amorphous In-Ga-Zn-O (In:Ga:Zn = 2:1:1), O atom (bonded to 2 In and 2 Zn; 3.41 Å from the defect) at interstitial H (charge -1; as H on metal; nearest metals In at 1.8 Å, In at 2.3 Å, Zn at 2.4 Å, Zn at 3.0 Å and Zn at 3.1 Å) by r2SCAN (remark: not checked against measurements; a learned potential made the glass; usually not the lowest form at this charge; without the cell's charged background, about 0.2 eV higher per unit of positive charge; with the core hole its sign may differ) → initial-state O 1s binding-energy shift (relative to its element's mean in the defect-free film) 0.15 eV, initial-state O 1s binding-energy shift (relative to the same atom without the defect) -0.03 eV
amorphous In-Ga oxide (In:Ga = 1:2), O atom (bonded to 1 In and 2 Ga; 3.06 Å from the defect) at interstitial H (charge -1; as a hydroxyl; nearest metals Ga at 2.3 Å, Ga at 2.5 Å, In at 2.7 Å, Ga at 2.9 Å and In at 3.1 Å) by r2SCAN (remark: not checked against measurements; a learned potential made the glass; metals trap two of the electrons, and in HSE06 such forms are almost never as stable as charge +1; without the cell's charged background, about 0.2 eV higher per unit of positive charge; with the core hole its sign may differ) → initial-state O 1s binding-energy shift (relative to its element's mean in the defect-free film) 0.13 eV, initial-state O 1s binding-energy shift (relative to the same atom without the defect) -0.29 eV
amorphous Ga2O3, O atom (neighbours Ga at 1.84 Å (which has 4 O), Ga at 1.88 Å (5 O), Ga at 1.95 Å (3 O); 3.14 Å from the defect) at an O vacancy holding one H (charge -1; as H on metal; the missing O was bonded to 3 Ga; nearest metals Ga at 1.6 Å, Ga at 1.6 Å, Ga at 2.1 Å, Ga at 3.3 Å and Ga at 3.4 Å) by r2SCAN (remark: not checked against measurements; a learned potential made the glass; metals trap two of the electrons, and in HSE06 such forms are almost never as stable as charge +1; without the cell's charged background, about 0.2 eV higher per unit of positive charge; with the core hole its sign may differ) → initial-state O 1s binding-energy shift (relative to its element's mean in the defect-free film) 0.47 eV, initial-state O 1s binding-energy shift (relative to the same atom without the defect) -0.40 eV
underdense amorphous InGaZnO₄ of density 4.75 g/cm³, O atom (bonded to 1 In, 1 Ga and 1 Zn; 3.52 Å from the defect) at interstitial H (charge +1; as a hydroxyl; nearest metals Ga at 2.5 Å, Ga at 2.5 Å, Zn at 2.6 Å, In at 2.9 Å and In at 3.2 Å) by r2SCAN (remark: not checked against measurements; a learned potential made the glass; the structure isn't a minimum in HSE06; without the cell's charged background, about 0.2 eV higher per unit of positive charge; with the core hole its sign may differ) → initial-state O 1s binding-energy shift (relative to its element's mean in the defect-free film) 0.01 eV, initial-state O 1s binding-energy shift (relative to the same atom without the defect) 0.04 eV
a-In₂O₃, O atom (bonded to 4 In; 3.64 Å from the defect) at interstitial H (charge -1; as a hydroxyl; nearest metals In at 2.6 Å, In at 2.7 Å, In at 2.8 Å, In at 2.9 Å and In at 3.0 Å) by r2SCAN (remark: not checked against measurements; a learned potential made the glass; metals trap two of the electrons, and in HSE06 such forms are almost never as stable as charge +1; includes a lasting rearrangement of the glass; without the cell's charged background, about 0.2 eV higher per unit of positive charge; with the core hole its sign may differ) → initial-state O 1s binding-energy shift (relative to its element's mean in the defect-free film) 0.38 eV, initial-state O 1s binding-energy shift (relative to the same atom without the defect) 0.16 eV
amorphous In-Ga-Zn-O (In:Ga:Zn = 2:2:1), O atom (bonded to 2 In, 1 Ga and 1 Zn; 3.43 Å from the defect) at interstitial H (charge +1; as a hydroxyl; nearest metals Zn at 2.4 Å, In at 2.6 Å, In at 2.7 Å, Zn at 2.8 Å and Ga at 2.9 Å) by r2SCAN (remark: not checked against measurements; a learned potential made the glass; without the cell's charged background, about 0.2 eV higher per unit of positive charge; with the core hole its sign may differ) → initial-state O 1s binding-energy shift (relative to its element's mean in the defect-free film) 0.22 eV, initial-state O 1s binding-energy shift (relative to the same atom without the defect) 0.13 eV
amorphous In-Ga-Zn oxide (In:Ga:Zn = 1:2:1), O atom (neighbours Ga at 1.80 Å (which has 4 O), In at 2.14 Å (6 O), In at 2.15 Å (5 O)), defect-free, quenched sample 1 by r2SCAN (remark: not checked against measurements; a learned potential made the glass) → initial-state O 1s binding-energy shift (relative to its element's mean in the defect-free film) -0.38 eV
In-Zn-O in the amorphous phase (In:Zn at. ratio 1:5), O atom (bonded to 2 In and 1 Zn; 3.44 Å from the defect) at an O vacancy holding one H (charge -1; as H on metal; the missing O was bonded to 3 In; nearest metals In at 2.1 Å, In at 2.1 Å, In at 2.3 Å, In at 3.5 Å and Zn at 3.5 Å) by r2SCAN (remark: not checked against measurements; a learned potential made the glass; it may ionize in a larger cell; metals trap two of the electrons, and in HSE06 such forms are almost never as stable as charge +1; without the cell's charged background, about 0.2 eV higher per unit of positive charge; with the core hole its sign may differ) → initial-state O 1s binding-energy shift (relative to its element's mean in the defect-free film) -0.44 eV, initial-state O 1s binding-energy shift (relative to the same atom without the defect) -0.08 eV
amorphous In-Ga-Zn-O (In:Ga:Zn = 1:3:2), O atom (bonded to 1 In, 2 Ga and 1 Zn; 3.68 Å from the defect) at interstitial H (charge +1; as a hydroxyl; nearest metals Ga at 2.3 Å, Zn at 2.7 Å, In at 2.7 Å, Ga at 2.9 Å and In at 2.9 Å) by r2SCAN (remark: not checked against measurements; a learned potential made the glass; without the cell's charged background, about 0.2 eV higher per unit of positive charge; with the core hole its sign may differ) → initial-state O 1s binding-energy shift (relative to its element's mean in the defect-free film) 0.69 eV, initial-state O 1s binding-energy shift (relative to the same atom without the defect) 0.03 eV
amorphous In-Ga-Zn-O (In:Ga:Zn = 2:1:3), O atom (of a hydroxyl; neighbours Zn at 1.89 Å (which has 4 O), Zn at 2.04 Å (5 O), In at 2.30 Å (6 O); H at 0.970 Å; 0.97 Å from the defect) at interstitial H (charge +1; as a hydroxyl; nearest metals Zn at 2.3 Å, Zn at 2.4 Å, Ga at 2.5 Å, In at 2.9 Å and In at 2.9 Å) by r2SCAN (remark: not checked against measurements; a learned potential made the glass; without the cell's charged background, about 0.2 eV higher per unit of positive charge; with the core hole its sign may differ) → initial-state O 1s binding-energy shift (relative to its element's mean in the defect-free film) 0.67 eV, initial-state O 1s binding-energy shift (relative to the same atom without the defect) 1.20 eV
amorphous In-Zn oxide (In:Zn = 5:1), O atom (bonded to 2 In and 2 Zn; 3.85 Å from the defect) at interstitial H (charge -1; as H on metal; nearest metals In at 1.9 Å, In at 2.0 Å, In at 2.2 Å, In at 3.2 Å and Zn at 3.3 Å) by r2SCAN (remark: not checked against measurements; a learned potential made the glass; usually not the lowest form at this charge; without the cell's charged background, about 0.2 eV higher per unit of positive charge; with the core hole its sign may differ) → initial-state O 1s binding-energy shift (relative to its element's mean in the defect-free film) -0.17 eV, initial-state O 1s binding-energy shift (relative to the same atom without the defect) -0.24 eV
amorphous In-Ga-Zn-O (In:Ga:Zn = 3:1:2), O atom (bonded to 2 In, 1 Ga and 1 Zn; 3.03 Å from the defect) at an O vacancy holding two H (charge +2; as one H on metal and a hydroxyl; the missing O was bonded to 1 In, 1 Ga and 2 Zn; nearest metals Zn at 1.7 Å, Ga at 2.0 Å, Zn at 2.1 Å, In at 3.0 Å and Ga at 3.4 Å) by r2SCAN (remark: not checked against measurements; a learned potential made the glass; includes a lasting rearrangement of the glass; without the cell's charged background, about 0.2 eV higher per unit of positive charge; with the core hole its sign may differ) → initial-state O 1s binding-energy shift (relative to its element's mean in the defect-free film) 0.01 eV, initial-state O 1s binding-energy shift (relative to the same atom without the defect) -0.30 eV
amorphous In-Ga-Zn-O (In:Ga:Zn = 3:1:1), O atom (bonded to 2 In, 1 Ga and 1 Zn; 2.91 Å from the defect) at an O vacancy holding one H (charge -1; as H on metal; the missing O was bonded to 2 In and 2 Zn; nearest metals Zn at 2.0 Å, In at 2.3 Å, In at 2.4 Å, Ga at 2.5 Å and Zn at 2.6 Å) by r2SCAN (remark: not checked against measurements; a learned potential made the glass; it may ionize in a larger cell; metals trap two of the electrons, and in HSE06 such forms are almost never as stable as charge +1; without the cell's charged background, about 0.2 eV higher per unit of positive charge; with the core hole its sign may differ) → initial-state O 1s binding-energy shift (relative to its element's mean in the defect-free film) 0.15 eV, initial-state O 1s binding-energy shift (relative to the same atom without the defect) -0.05 eV
amorphous In-Ga-Zn-O (In:Ga:Zn = 2:3:1), O atom (bonded to 2 Ga and 1 Zn; 3.33 Å from the defect) at an O vacancy (charge +2; the missing O was bonded to 1 In and 2 Ga; nearest metals Ga at 2.2 Å, In at 2.3 Å, Ga at 2.4 Å, Ga at 3.4 Å and Zn at 3.5 Å) by r2SCAN (remark: not checked against measurements; a learned potential made the glass; without the cell's charged background, about 0.2 eV higher per unit of positive charge; with the core hole its sign may differ) → initial-state O 1s binding-energy shift (relative to its element's mean in the defect-free film) -0.17 eV, initial-state O 1s binding-energy shift (relative to the same atom without the defect) 0.18 eV
amorphous In-Ga oxide (In:Ga = 1:1), O atom (bonded to 1 In and 2 Ga; 3.72 Å from the defect) at interstitial H (charge -1; as a hydroxyl; nearest metals Ga at 2.5 Å, In at 2.6 Å, Ga at 2.8 Å, In at 3.2 Å and In at 3.3 Å) by r2SCAN (remark: not checked against measurements; a learned potential made the glass; metals trap two of the electrons, and in HSE06 such forms are almost never as stable as charge +1; without the cell's charged background, about 0.2 eV higher per unit of positive charge; with the core hole its sign may differ) → initial-state O 1s binding-energy shift (relative to its element's mean in the defect-free film) 0.78 eV, initial-state O 1s binding-energy shift (relative to the same atom without the defect) 0.00 eV
amorphous In-Ga-Zn-O (In:Ga:Zn = 2:1:2), O atom (bonded to 2 In and 1 Zn; 3.48 Å from the defect) at an O vacancy (charge +2; the missing O was bonded to 2 In and 2 Zn; nearest metals In at 2.4 Å, Zn at 2.7 Å, In at 2.8 Å, Zn at 3.2 Å and In at 3.6 Å) by r2SCAN (remark: not checked against measurements; a learned potential made the glass; includes a lasting rearrangement of the glass; without the cell's charged background, about 0.2 eV higher per unit of positive charge; with the core hole its sign may differ) → initial-state O 1s binding-energy shift (relative to its element's mean in the defect-free film) -0.45 eV, initial-state O 1s binding-energy shift (relative to the same atom without the defect) 0.10 eV
amorphous In-Ga-Zn oxide (In:Ga:Zn = 1:1:4), O atom (bonded to 1 In and 3 Zn; 3.80 Å from the defect) at an O vacancy holding two H (charge +2; as one H on metal and a hydroxyl; the missing O was bonded to 4 Zn; nearest metals Zn at 2.0 Å, Zn at 2.3 Å, Zn at 2.3 Å, Zn at 2.3 Å and Zn at 3.5 Å) by r2SCAN (remark: not checked against measurements; a learned potential made the glass; without the cell's charged background, about 0.2 eV higher per unit of positive charge; with the core hole its sign may differ) → initial-state O 1s binding-energy shift (relative to its element's mean in the defect-free film) 0.39 eV, initial-state O 1s binding-energy shift (relative to the same atom without the defect) -0.04 eV
In-Ga-O in the amorphous phase (In:Ga at. ratio 3:1), O atom (bonded to 1 In and 2 Ga; 3.01 Å from the defect) at an O vacancy holding one H (charge +1; as H on metal; the missing O was bonded to 1 In and 2 Ga; nearest metals Ga at 2.1 Å, In at 2.3 Å, Ga at 2.7 Å, Ga at 3.3 Å and In at 3.5 Å) by r2SCAN (remark: not checked against measurements; a learned potential made the glass; without the cell's charged background, about 0.2 eV higher per unit of positive charge; with the core hole its sign may differ) → initial-state O 1s binding-energy shift (relative to its element's mean in the defect-free film) -0.08 eV, initial-state O 1s binding-energy shift (relative to the same atom without the defect) 0.22 eV
amorphous In-Ga-Zn-O (In:Ga:Zn = 1:3:6), O atom (bonded to 2 Ga and 1 Zn; 3.44 Å from the defect) at an O vacancy holding one H (charge +1; as H on metal; the missing O was bonded to 1 In and 2 Zn; nearest metals Zn at 1.9 Å, In at 2.1 Å, Zn at 2.4 Å, Zn at 3.0 Å and Zn at 3.0 Å) by r2SCAN (remark: not checked against measurements; a learned potential made the glass; without the cell's charged background, about 0.2 eV higher per unit of positive charge; with the core hole its sign may differ) → initial-state O 1s binding-energy shift (relative to its element's mean in the defect-free film) 0.51 eV, initial-state O 1s binding-energy shift (relative to the same atom without the defect) 0.34 eV
amorphous In-Ga-Zn oxide (In:Ga:Zn = 1:4:1), O atom (bonded to 1 In and 2 Ga; 2.63 Å from the defect) at an O vacancy holding one H (charge -1; as H on metal; the missing O was bonded to 1 In and 2 Ga; nearest metals Ga at 1.7 Å, In at 1.8 Å, Ga at 2.3 Å, Ga at 3.2 Å and Ga at 3.3 Å) by r2SCAN (remark: not checked against measurements; a learned potential made the glass; metals trap two of the electrons, and in HSE06 such forms are almost never as stable as charge +1; without the cell's charged background, about 0.2 eV higher per unit of positive charge; with the core hole its sign may differ) → initial-state O 1s binding-energy shift (relative to its element's mean in the defect-free film) 0.00 eV, initial-state O 1s binding-energy shift (relative to the same atom without the defect) -0.20 eV
In-Zn-O in the amorphous phase (In:Zn at. ratio 2:1), O atom (bonded to 3 In; 3.81 Å from the defect) at an O vacancy (charge +2; the missing O was bonded to 3 In; nearest metals In at 2.2 Å, In at 2.4 Å, In at 2.6 Å, In at 3.2 Å and Zn at 3.3 Å) by r2SCAN (remark: not checked against measurements; a learned potential made the glass; without the cell's charged background, about 0.2 eV higher per unit of positive charge; with the core hole its sign may differ) → initial-state O 1s binding-energy shift (relative to its element's mean in the defect-free film) -0.02 eV, initial-state O 1s binding-energy shift (relative to the same atom without the defect) 0.12 eV
Ga-Zn-O in the amorphous phase (Ga:Zn at. ratio 1:1), O atom (bonded to 3 Ga; 2.78 Å from the defect) at interstitial H (charge -1; as a hydroxyl; nearest metals Ga at 2.4 Å, Ga at 2.5 Å, Zn at 2.5 Å, Ga at 2.7 Å and Ga at 2.9 Å) by r2SCAN (remark: not checked against measurements; a learned potential made the glass; metals trap two of the electrons, and in HSE06 such forms are almost never as stable as charge +1; includes a lasting rearrangement of the glass; without the cell's charged background, about 0.2 eV higher per unit of positive charge; with the core hole its sign may differ) → initial-state O 1s binding-energy shift (relative to its element's mean in the defect-free film) -0.27 eV, initial-state O 1s binding-energy shift (relative to the same atom without the defect) 0.18 eV
amorphous In-Ga-Zn-O (In:Ga:Zn = 5:1:6), O atom (bonded to 3 In; 2.93 Å from the defect) at interstitial H (charge -1; as H on metal; nearest metals In at 1.9 Å, Zn at 1.9 Å, Zn at 3.0 Å, In at 3.1 Å and In at 3.3 Å) by r2SCAN (remark: not checked against measurements; a learned potential made the glass; usually not the lowest form at this charge; without the cell's charged background, about 0.2 eV higher per unit of positive charge; with the core hole its sign may differ) → initial-state O 1s binding-energy shift (relative to its element's mean in the defect-free film) -0.15 eV, initial-state O 1s binding-energy shift (relative to the same atom without the defect) -0.10 eV